DFT results

Q: What does DFT (r2SCAN) give for the Σ13 (111) twist grain boundary in fcc Ir?
A: The shortest Ir-Ir distance is 2.54 Å.